Computed values

Cl3ITi2 (Pmn21) / r2SCAN+U+rVV10 / in-plane electron mass 4.6 m_e / DOS effective mass m<sub>d</sub>* of the conduction band 5.4 m_e / N<sub>c</sub> at room temperature 3.2e+20 per cm³ / energy offset of the next same-spin conduction band 0.03 eV / m<sub>h</sub> 10 m_e / in-plane hole effective mass 6.7 m_e
monoclinic CoMn<sub>5</sub>O<sub>12</sub> (C2/m) / r2SCAN+U+rVV10 / in-plane electron mass 2.2 m_e / DOS effective mass m<sub>d</sub>* of the conduction band 3.3 m_e / N<sub>c</sub> at room temperature 1.5e+20 per cm³ / energy offset of the next same-spin conduction band 0.01 eV / energy of the opposite-spin conduction band minimum above the CBM 0.08 eV / m<sub>h</sub> 5.1 m_e
triclinic C<sub>16</sub>H<sub>20</sub>Mo<sub>6</sub>N<sub>6</sub>NiO<sub>22</sub> (P-1) / r2SCAN+rVV10 / in-plane electron mass 1.6 m_e / DOS effective mass m<sub>d</sub>* of the conduction band 4.7 m_e / N<sub>c</sub> at room temperature 2.6e+20 per cm³ / energy offset of the next same-spin conduction band 0.00 eV / energy of the opposite-spin conduction band minimum above the CBM 0.01 eV / m<sub>h</sub> 9.8 m_e
monoclinic GdIBr (Pm) / r2SCAN+rVV10 / in-plane electron mass 0.82 m_e / DOS effective mass m<sub>d</sub>* of the conduction band 3.7 m_e / N<sub>c</sub> at room temperature 1.8e+20 per cm³ / energy offset of the next same-spin conduction band 0.06 eV / m<sub>h</sub> 5.7 m_e / in-plane hole effective mass 4.9 m_e
monoclinic aluminum monosulfide (AlS) (C2/m) / r2SCAN+rVV10 / in-plane electron mass 0.50 m_e / DOS effective mass m<sub>d</sub>* of the conduction band 1.1 m_e / N<sub>c</sub> at room temperature 3e+19 per cm³ / energy difference between the first and second conduction bands 1.33 eV / m<sub>h</sub> 0.64 m_e / in-plane hole effective mass 0.45 m_e
monoclinic MnZrS<sub>4</sub> (P2/m) / r2SCAN+rVV10 / in-plane electron mass 0.78 m_e / DOS effective mass m<sub>d</sub>* of the conduction band 2.7 m_e / N<sub>c</sub> at room temperature 1.1e+20 per cm³ / energy offset of the next same-spin conduction band 0.23 eV / m<sub>h</sub> 0.98 m_e / in-plane hole effective mass 1.9 m_e
monoclinic Bi<sub>2</sub>RhS<sub>4</sub>Cl (C2/m) / r2SCAN+rVV10 / in-plane electron mass 0.34 m_e / DOS effective mass m<sub>d</sub>* of the conduction band 0.36 m_e / N<sub>c</sub> at room temperature 5.5e+18 per cm³ / energy difference between the first and second conduction bands 0.62 eV / m<sub>h</sub> 0.84 m_e / in-plane hole effective mass 0.66 m_e
orthorhombic Fr<sub>2</sub>LiAlAs<sub>2</sub> (Ibam) / r2SCAN+rVV10 / in-plane electron mass 0.16 m_e / DOS effective mass m<sub>d</sub>* of the conduction band 0.17 m_e / N<sub>c</sub> at room temperature 1.8e+18 per cm³ / energy difference between the first and second conduction bands 0.22 eV / m<sub>h</sub> 2.3 m_e / in-plane hole effective mass 1.6 m_e
monoclinic TaTe<sub>2</sub>Cl<sub>2</sub> (C2/m) / r2SCAN+rVV10 / in-plane electron mass 0.58 m_e / DOS effective mass m<sub>d</sub>* of the conduction band 1.9 m_e / N<sub>c</sub> at room temperature 6.4e+19 per cm³ / energy difference between the first and second conduction bands 1.33 eV / m<sub>h</sub> 1.5 m_e / in-plane hole effective mass 2.4 m_e
In2Te5(II) (C2/c) / r2SCAN+rVV10 / in-plane electron mass 0.42 m_e / DOS effective mass m<sub>d</sub>* of the conduction band 0.74 m_e / N<sub>c</sub> at room temperature 1.6e+19 per cm³ / energy difference between the first and second conduction bands 0.00 eV / m<sub>h</sub> 0.61 m_e / in-plane hole effective mass 0.51 m_e
TlHg2InBr4 (P1) / r2SCAN+rVV10 / in-plane electron mass 0.55 m_e / DOS effective mass m<sub>d</sub>* of the conduction band 1.3 m_e / N<sub>c</sub> at room temperature 3.8e+19 per cm³ / energy difference between the first and second conduction bands 0.24 eV / m<sub>h</sub> 0.88 m_e / in-plane hole effective mass 0.74 m_e
C2H3O7PU (P21/c, monoclinic) / r2SCAN+rVV10 / in-plane electron mass 5.0 m_e / DOS effective mass m<sub>d</sub>* of the conduction band 9.0 m_e / N<sub>c</sub> at room temperature 6.8e+20 per cm³ / energy difference between the first and second conduction bands 0.00 eV / m<sub>h</sub> 44 m_e / in-plane hole effective mass 35 m_e
AuIrF6 (P-1) / r2SCAN+rVV10 / in-plane electron mass 4.7 m_e / DOS effective mass m<sub>d</sub>* of the conduction band 7.9 m_e / N<sub>c</sub> at room temperature 5.6e+20 per cm³ / energy offset of the next same-spin conduction band 0.00 eV / energy of the opposite-spin conduction band minimum above the CBM 1.90 eV / m<sub>h</sub> 3.5 m_e
monoclinic NaTiI<sub>4</sub> (P2/m) / r2SCAN+U+rVV10 / in-plane electron mass 8.5 m_e / DOS effective mass m<sub>d</sub>* of the conduction band 8.0 m_e / N<sub>c</sub> at room temperature 5.7e+20 per cm³ / energy offset of the next same-spin conduction band 0.00 eV / energy of the opposite-spin conduction band minimum above the CBM 0.64 eV / m<sub>h</sub> 2.8 m_e
C10H22O4SeSn2 (P-1) / r2SCAN+rVV10 / in-plane electron mass 38 m_e / DOS effective mass m<sub>d</sub>* of the conduction band 16 m_e / N<sub>c</sub> at room temperature 1.5e+21 per cm³ / energy difference between the first and second conduction bands 0.01 eV / m<sub>h</sub> 47 m_e / in-plane hole effective mass 38 m_e
InSb2S4I (C2/m) / r2SCAN+rVV10 / in-plane electron mass 0.29 m_e / DOS effective mass m<sub>d</sub>* of the conduction band 0.63 m_e / N<sub>c</sub> at room temperature 1.2e+19 per cm³ / energy difference between the first and second conduction bands 0.40 eV / m<sub>h</sub> 1.1 m_e / in-plane hole effective mass 0.77 m_e
monoclinic Tl<sub>3</sub>SCl (C2/m) / r2SCAN+rVV10 / in-plane electron mass 0.36 m_e / DOS effective mass m<sub>d</sub>* of the conduction band 0.78 m_e / N<sub>c</sub> at room temperature 1.7e+19 per cm³ / energy difference between the first and second conduction bands 0.57 eV / m<sub>h</sub> 0.60 m_e / in-plane hole effective mass 0.53 m_e
monoclinic ZrGeF<sub>6</sub> (P2/c) / r2SCAN+rVV10 / in-plane electron mass 4.7 m_e / DOS effective mass m<sub>d</sub>* of the conduction band 7.7 m_e / N<sub>c</sub> at room temperature 5.4e+20 per cm³ / energy difference between the first and second conduction bands 0.09 eV / m<sub>h</sub> 2.7 m_e / in-plane hole effective mass 2.4 m_e
monoclinic ZrSeS<sub>2</sub> (P2<sub>1</sub>/m) / r2SCAN+rVV10 / in-plane electron mass 0.58 m_e / DOS effective mass m<sub>d</sub>* of the conduction band 1.2 m_e / N<sub>c</sub> at room temperature 3.2e+19 per cm³ / energy difference between the first and second conduction bands 0.40 eV / m<sub>h</sub> 0.51 m_e / in-plane hole effective mass 0.35 m_e
monoclinic AgBSe<sub>2</sub> (P2<sub>1</sub>) / r2SCAN+rVV10 / in-plane electron mass 0.57 m_e / DOS effective mass m<sub>d</sub>* of the conduction band 1.5 m_e / N<sub>c</sub> at room temperature 4.6e+19 per cm³ / energy difference between the first and second conduction bands 1.21 eV / m<sub>h</sub> 1.7 m_e / in-plane hole effective mass 1.4 m_e
monoclinic CrAmO<sub>6</sub> (C2) / r2SCAN+rVV10 / in-plane electron mass 6.3 m_e / DOS effective mass m<sub>d</sub>* of the conduction band 5.0 m_e / N<sub>c</sub> at room temperature 2.8e+20 per cm³ / energy offset of the next same-spin conduction band 0.56 eV / energy of the opposite-spin conduction band minimum above the CBM 0.90 eV / m<sub>h</sub> 6.5 m_e
C12H10N2O4SZn (C2/c) / r2SCAN+rVV10 / in-plane electron mass 5.7 m_e / DOS effective mass m<sub>d</sub>* of the conduction band 13 m_e / N<sub>c</sub> at room temperature 1.2e+21 per cm³ / energy difference between the first and second conduction bands 0.00 eV / m<sub>h</sub> 2.2 m_e / in-plane hole effective mass 1.5 m_e
orthorhombic Au(O<sub>2</sub>)F (C222<sub>1</sub>) / r2SCAN+rVV10 / in-plane electron mass 0.96 m_e / DOS effective mass m<sub>d</sub>* of the conduction band 1.6 m_e / N<sub>c</sub> at room temperature 5.1e+19 per cm³ / energy difference between the first and second conduction bands 0.23 eV / m<sub>h</sub> 2.0 m_e / in-plane hole effective mass 3.0 m_e
triclinic C<sub>14</sub>H<sub>8</sub>N<sub>2</sub>O<sub>6</sub>U (P-1) / r2SCAN+rVV10 / in-plane electron mass 15 m_e / DOS effective mass m<sub>d</sub>* of the conduction band 11 m_e / N<sub>c</sub> at room temperature 9.6e+20 per cm³ / energy difference between the first and second conduction bands 0.02 eV / m<sub>h</sub> 13 m_e / in-plane hole effective mass 14 m_e
gibbsite Al(OH)3 (P21/c) / r2SCAN+rVV10 / in-plane electron mass 0.47 m_e / DOS effective mass m<sub>d</sub>* of the conduction band 0.46 m_e / N<sub>c</sub> at room temperature 7.9e+18 per cm³ / energy difference between the first and second conduction bands 1.60 eV / m<sub>h</sub> 12 m_e / in-plane hole effective mass 12 m_e
monoclinic C<sub>5</sub>H<sub>5</sub>CuN<sub>6</sub>O (P2<sub>1</sub>/c) / r2SCAN+rVV10 / in-plane electron mass 1.9 m_e / DOS effective mass m<sub>d</sub>* of the conduction band 4.2 m_e / N<sub>c</sub> at room temperature 2.2e+20 per cm³ / energy difference between the first and second conduction bands 0.00 eV / m<sub>h</sub> 3.1 m_e / in-plane hole effective mass 2.1 m_e
C7H9CoNO7 (P-1, triclinic) / r2SCAN+U+rVV10 / in-plane electron mass 7.9 m_e / DOS effective mass m<sub>d</sub>* of the conduction band 7.4 m_e / N<sub>c</sub> at room temperature 5e+20 per cm³ / energy offset of the next same-spin conduction band 0.25 eV / energy of the opposite-spin conduction band minimum above the CBM 0.02 eV / m<sub>h</sub> 2.9 m_e
monoclinic C<sub>7</sub>H<sub>4</sub>O<sub>3</sub>Pb (P2<sub>1</sub>/c) / r2SCAN+rVV10 / in-plane electron mass 2.6 m_e / DOS effective mass m<sub>d</sub>* of the conduction band 1.9 m_e / N<sub>c</sub> at room temperature 6.4e+19 per cm³ / energy difference between the first and second conduction bands 0.02 eV / m<sub>h</sub> 3.5 m_e / in-plane hole effective mass 3.3 m_e
monoclinic HoSbBr<sub>6</sub> (C2) / r2SCAN+rVV10 / in-plane electron mass 2.4 m_e / DOS effective mass m<sub>d</sub>* of the conduction band 3.6 m_e / N<sub>c</sub> at room temperature 1.7e+20 per cm³ / energy difference between the first and second conduction bands 0.05 eV / m<sub>h</sub> 2.0 m_e / in-plane hole effective mass 2.0 m_e
monoclinic KLaI<sub>4</sub> (P2/m) / r2SCAN+rVV10 / in-plane electron mass 2.3 m_e / DOS effective mass m<sub>d</sub>* of the conduction band 2.7 m_e / N<sub>c</sub> at room temperature 1.1e+20 per cm³ / energy difference between the first and second conduction bands 0.22 eV / m<sub>h</sub> 1.5 m_e / in-plane hole effective mass 2.9 m_e
S5I2O18 (C2/c) / r2SCAN+rVV10 / in-plane electron mass 1.7 m_e / DOS effective mass m<sub>d</sub>* of the conduction band 2.5 m_e / N<sub>c</sub> at room temperature 9.8e+19 per cm³ / energy difference between the first and second conduction bands 0.10 eV / m<sub>h</sub> 12 m_e / in-plane hole effective mass 10 m_e
monoclinic PbAlBrCl<sub>4</sub> (C2/m) / r2SCAN+rVV10 / in-plane electron mass 0.52 m_e / DOS effective mass m<sub>d</sub>* of the conduction band 4.6 m_e / N<sub>c</sub> at room temperature 2.5e+20 per cm³ / energy difference between the first and second conduction bands 0.07 eV / m<sub>h</sub> 2.0 m_e / in-plane hole effective mass 1.7 m_e